Computed values

Sn₃Mn (P-1) by DFT-r2SCAN (remark: the magnetic order is undecided) => maximum on-site magnetic moment 3.76 μ_B, μ0M 0.00 T, absolute value of the spin polarization at EF 0.00 %, energy by which FM order is favored over the best competing order -2 meV per magnetic atom
BaBiO₃ (barium bismuthate) (P-1) by DFT-PBEsol => shear modulus μ 30 GPa, E 77 GPa
W₃TeS₅ (R3m), (0001) slab by DFT-r2SCAN (remark: may be polar) => specific surface energy 0.04 J/m²
Zn₈Au₂₄Th₄Ba₁₁Cs (P6/mmm) by DFT-r2SCAN => bulk modulus 53 GPa
Ir₂Sr₅O₉ (P321) by r2SCANh => net magnetization 0.00 μB/atom
Al₅LiSb₅I (Pmn2₁) by r2SCAN+rVV10 => volume 29.6 Å^3/atom
Al₂BiPbO₅F (P4/m) by DFT-HSE06 => calculated bandgap energy 2.67 eV
La7YGa8O24 (Pm) by DFT-HSE06 => volume 11.7 Å^3/atom
Mo₂O₃ (molybdenum(III) oxide) (Pbcn) by DFT-r2SCAN => shear modulus μ 133 GPa, E 344 GPa
Sn₁₂Hf₂₃ (P-62m), spin-unpolarized by DFT-r2SCAN => calculated bandgap energy 0.00 eV
TiCu₂SrS₄ (P3₁21) by DFT-HSE06 => calculated minimum direct band gap 2.32 eV, calculated band gap with SOC 2.25 eV, theoretical density 3.80 g/cm^3, decomposition energy ΔEd (compound minus competing phases) 25 meV atom⁻¹
Ti₅Si₃Te (P2₁/c) by DFT-r2SCAN => theoretical density 5.10 g/cm^3, decomposition energy ΔEd (compound minus competing phases) 27 meV atom⁻¹, cohesive energy per atom 5.21 eV/atom, density of states at the Fermi energy 0.57 per eV per atom